Calculated properties

compound, symmetry, system, theory, remark, result, measured
HfGeSi2O8, No. 47, uniaxial strain ∥ [100]: +3.6%, PBE, -, "hole mass (harmonic mean over directions) 1.669 m_e; energy relative to the unstrained cell 13.99 meV/atom; uniaxial stress, positive in tension 12.54 GPa", -
TiZrHfSiO8, No. 3, +2% biaxial strain parallel to (100), PBEsol, -, "energy relative to the unstrained cell 6.341 meV/atom; mean in-plane stress, positive in tension 4.430 GPa", -
PdPtSi2, No. 31, -, TPSS, -, density of states within about 0.2 eV of the Fermi level 0.253 states/eV per atom, -
θ-CuGa2, P4/mmm, -, vdW-DF-cx, without LO-TO splitting, highest zone-center phonon 237 cm⁻¹, -
ordered In0.2Sc0.8N, No. 160, -, LAK, -, electron effective mass 0.38 electron masses, -
B3 AlP, -, "+3.6% strain along [110], no Poisson relaxation", HSE06@PBE, -, calculated smallest direct gap 3.481 eV, unstrained AlP (F-43m): smallest direct gap 3.62 eV
Ta6C5, No. 12, at the lattice parameters of Mo6C5, r²SCAN, -, mean distance to the nearest neighbour 2.139 Å; mean distance from the Ta site to its 5 nearest neighbours 2.178 Å, -
La5Si5I3, No. 12, -, r²SCAN, -, density of states within about 0.4 eV of the Fermi level 0.345 states/eV per atom, -